DFT results

MnP-type NiGe | r²SCAN | Ni 3d electron count per atom (filled states) 8.9 | Ni 3d-band center vs. EF (occupied states) -2.57 eV | Ge 4s electron count per atom (filled states) 1.5 | Ge 4s-band center vs. EF (occupied states) -9.19 eV | Ge 4p electron count per atom (filled states) 2.9 | Ge 4p-band center vs. EF (occupied states) -4.19 eV
Ca2GaTaO6 in C2/m, No. 12 | r²SCAN | Ga 4s electron count per atom (filled states) 0.5 | gallium 4s band centre (filled states only, valence band top at zero) -6.01 eV | Ga 4p electron count per atom (filled states) 0.7 | gallium 4p band centre (filled states only, valence band top at zero) -3.83 eV | Ta 5d electron count per atom (filled states) 2.4 | tantalum 5d band centre (filled states only, valence band top at zero) -3.50 eV
Sc6OsTe2 in P-62m, No. 189 | r²SCAN | Te 5p electron count per atom (filled states) 4.6 | Te 5p-band center vs. EF (occupied states) -4.68 eV
DyMn2 in Fd-3m | r²SCAN | Dy 5d electron count per atom (filled states) 2.5 | Dy 5d-band center vs. EF (occupied states) -1.70 eV | Mn 3d electron count per atom (filled states) 5.5 | Mn 3d-band center vs. EF (occupied states) -3.31 eV
YScSi2 in Amm2, No. 38 | r²SCAN | Y 4d electron count per atom (filled states) 2.3 | Y 4d-band center vs. EF (occupied states) -2.35 eV | Sc 3d electron count per atom (filled states) 1.9 | Sc 3d-band center vs. EF (occupied states) -1.66 eV | Si 3p electron count per atom (filled states) 3.0 | Si 3p-band center vs. EF (occupied states) -3.18 eV
C12H10Br6CuN2O2 in P21/c | r2SCAN+rVV10 | C 2p electron count per atom (filled states) 2.6 | carbon 2p band centre (filled states only, valence band top at zero) -5.64 eV | O 2p electron count per atom (filled states) 4.8 | oxygen 2p band centre (filled states only, valence band top at zero) -4.20 eV | Br 4p electron count per atom (filled states) 5.0 | bromine 4p band centre (filled states only, valence band top at zero) -3.29 eV
LaYBiTe in R3m | r2SCAN+rVV10 | La 5d electron count per atom (filled states) 2.1 | La 4f electron count per atom (filled states) 0.2 | La 4f-band center vs. EF (occupied states) -1.95 eV | Y 4d electron count per atom (filled states) 2.0 | Bi 6s electron count per atom (filled states) 1.6 | Bi 6s-band center vs. EF (occupied states) -11.20 eV
CuCoV4O12 in P1, No. 1 | r2SCAN+U | Cu 3d electron count per atom (filled states) 9.1 | copper 3d band centre (filled states only, valence band top at zero) -2.09 eV | Co 3d electron count per atom (filled states) 7.1 | cobalt 3d band centre (filled states only, valence band top at zero) -2.50 eV | V 3d electron count per atom (filled states) 2.9 | vanadium 3d band centre (filled states only, valence band top at zero) -4.02 eV
Pd4Pt2In in C2/m, No. 12 | r²SCAN | In 5p electron count per atom (filled states) 2.0 | In 5p-band center vs. EF (occupied states) -3.75 eV
KLiO in Pnma, No. 62 | r²SCAN | K 3p electron count per atom (filled states) 6.0 | potassium 3p band centre (filled states only, valence band top at zero) -13.04 eV | O 2p electron count per atom (filled states) 5.5 | oxygen 2p band centre (filled states only, valence band top at zero) -0.67 eV
CsCrUO6 in P21/c, No. 14 | r2SCAN+U | U 5f electron count per atom (filled states) 2.5 | uranium 5f band centre (filled states only, valence band top at zero) -2.29 eV | O 2p electron count per atom (filled states) 4.6 | oxygen 2p band centre (filled states only, valence band top at zero) -2.98 eV
Ba2IBrF2 in P4mm | r2SCAN+rVV10 | F 2p electron count per atom (filled states) 5.8 | fluorine 2p band centre (filled states only, valence band top at zero) -3.31 eV
Tl3Cr2HfSe6 in C2/m | r²SCAN | Tl 6s electron count per atom (filled states) 1.8 | Tl 6s-band center vs. EF (occupied states) -5.94 eV | Tl 6p electron count per atom (filled states) 1.0 | Cr 3d electron count per atom (filled states) 4.7 | Cr 3d-band center vs. EF (occupied states) -2.81 eV | Hf 5d electron count per atom (filled states) 2.6
AgSO4 in Pnma | r²SCAN | Ag 4d electron count per atom (filled states) 9.4 | silver 4d band centre (filled states only, valence band top at zero) -2.52 eV | S 3p electron count per atom (filled states) 1.2 | sulfur 3p band centre (filled states only, valence band top at zero) -6.63 eV | O 2p electron count per atom (filled states) 4.9 | oxygen 2p band centre (filled states only, valence band top at zero) -3.56 eV
BaSrOTe in Cmcm | r2SCAN+rVV10 | Te 5p electron count per atom (filled states) 5.3 | tellurium 5p band centre (filled states only, valence band top at zero) -1.31 eV
Rb2AcScS4 in P2/m, No. 10 | r2SCAN+rVV10 | Rb 4p electron count per atom (filled states) 6.0 | rubidium 4p band centre (filled states only, valence band top at zero) -10.29 eV | Sc 3d electron count per atom (filled states) 1.5 | Ac 6d electron count per atom (filled states) 1.8 | Ac 5f electron count per atom (filled states) 0.5 | actinium 5f band centre (filled states only, valence band top at zero) -2.38 eV
Rh4Ir5Pt in C2/m | r²SCAN | Rh 4d electron count per atom (filled states) 8.2 | Rh 4d-band center vs. EF (occupied states) -3.19 eV | Ir 5d electron count per atom (filled states) 7.8 | Ir 5d-band center vs. EF (occupied states) -3.88 eV | Pt 5d electron count per atom (filled states) 8.8 | Pt 5d-band center vs. EF (occupied states) -4.05 eV
La4Ni3Si in Pmm2 | r²SCAN | Si 3p electron count per atom (filled states) 3.0 | Si 3p-band center vs. EF (occupied states) -2.34 eV
C11H7ClN4O in P-1, No. 2 | r2SCAN+rVV10 | N 2p electron count per atom (filled states) 3.3 | nitrogen 2p band centre (filled states only, valence band top at zero) -4.53 eV | Cl 3p electron count per atom (filled states) 5.0 | chlorine 3p band centre (filled states only, valence band top at zero) -3.59 eV
SrRh6GeAs3 in P-6m2, No. 187 | r²SCAN | Rh 4d electron count per atom (filled states) 8.4 | Rh 4d-band center vs. EF (occupied states) -2.82 eV | Ge 4s electron count per atom (filled states) 1.4 | Ge 4s-band center vs. EF (occupied states) -9.88 eV | Ge 4p electron count per atom (filled states) 2.7 | Ge 4p-band center vs. EF (occupied states) -4.64 eV
BaSr2Zn2 in P4/mbm, No. 127 | r²SCAN | Ba 5p electron count per atom (filled states) 6.0 | Ba 5p-band center vs. EF (occupied states) -14.23 eV | Zn 3d electron count per atom (filled states) 10 | Zn 3d-band center vs. EF (occupied states) -7.22 eV
Y4Ni3Ga in Pmm2, No. 25 | r²SCAN | Ga 4p electron count per atom (filled states) 2.5 | Ga 4p-band center vs. EF (occupied states) -2.04 eV
KSrFeCmO6 in F-43m | r2SCAN+U | occupation number n_5f per Cm atom 6.7 | mean energy of the occupied curium 5f states measured from EF -2.15 eV | O 2p electron count per atom (filled states) 4.9 | O 2p-band center vs. EF (occupied states) -2.22 eV
La3Ni2Pt13 in P6/mmm | r²SCAN | Pt 5d electron count per atom (filled states) 8.9 | Pt 5d-band center vs. EF (occupied states) -3.40 eV
YSnBr5 in P21/m, No. 11 | r2SCAN+rVV10 | Y 4d electron count per atom (filled states) 1.7 | Sn 5s electron count per atom (filled states) 2.0 | tin 5s band centre (filled states only, valence band top at zero) -4.67 eV | Sn 5p electron count per atom (filled states) 1.4 | Br 4p electron count per atom (filled states) 5.3 | bromine 4p band centre (filled states only, valence band top at zero) -2.13 eV
Y4PdZn2Al in R-3m, No. 166 | r²SCAN | Y 4d electron count per atom (filled states) 2.3 | Y 4d-band center vs. EF (occupied states) -1.98 eV | Pd 4d electron count per atom (filled states) 9.3 | Pd 4d-band center vs. EF (occupied states) -3.40 eV | Zn 3d electron count per atom (filled states) 9.9 | Zn 3d-band center vs. EF (occupied states) -7.33 eV
ordered Hf2.5Zr2.5Sn3 in Amm2, No. 38 | r²SCAN | Sn 5p electron count per atom (filled states) 3.0 | Sn 5p-band center vs. EF (occupied states) -2.99 eV
BaCuBiSb in P4/nmm | r2SCAN+rVV10 | Bi 6p electron count per atom (filled states) 3.6 | Bi 6p-band center vs. EF (occupied states) -1.86 eV | Sb 5s electron count per atom (filled states) 1.7 | Sb 5s-band center vs. EF (occupied states) -9.33 eV | Sb 5p electron count per atom (filled states) 4.4 | Sb 5p-band center vs. EF (occupied states) -2.49 eV
Fr2Pb(NO3)2Cl2 in I41/amd | r²SCAN | Pb 6s electron count per atom (filled states) 2.0 | lead 6s band centre (filled states only, valence band top at zero) -5.98 eV | Pb 6p electron count per atom (filled states) 0.9 | lead 6p band centre (filled states only, valence band top at zero) -3.16 eV | N 2p electron count per atom (filled states) 1.8 | nitrogen 2p band centre (filled states only, valence band top at zero) -8.30 eV
La2In2Ge in Cmcm, No. 63 | r²SCAN | In 5p electron count per atom (filled states) 2.1 | In 5p-band center vs. EF (occupied states) -2.44 eV | Ge 4s electron count per atom (filled states) 1.3 | Ge 4s-band center vs. EF (occupied states) -8.37 eV | Ge 4p electron count per atom (filled states) 2.9 | Ge 4p-band center vs. EF (occupied states) -2.19 eV
LaRh2GeBi in P4/nmm, No. 129 | r²SCAN | Bi 6p electron count per atom (filled states) 3.2 | Bi 6p-band center vs. EF (occupied states) -3.63 eV
CaCuAu4Ga2 in R-3m | r²SCAN | Ga 4p electron count per atom (filled states) 2.6 | Ga 4p-band center vs. EF (occupied states) -3.59 eV